Crystal; System; Functional; Remark; Result
an O vacancy near the interface of SiO2 on the polar faces of 4H-SiC; 5.3 Å into the amorphous SiO2 from interface 2, the C face, (000-1), of 4H-SiC against SiO2, at a site bonded to 2 Si; HSE; one site in one model; "total spin moment in charge state +2 0.00 Bohr magnetons; shortest Si–Si internuclear distance across the vacancy with defect charge q = +2 4.90 Å"
(001) silicon with a SiO₂ overlayer; Si dangling bond (backed by three Si, a model of the Pb1 centre) with added SH near the interface, 0.7 Å into the Si from interface 2; HSE; one site in one model; total spin moment in charge state 0 0.00 Bohr magnetons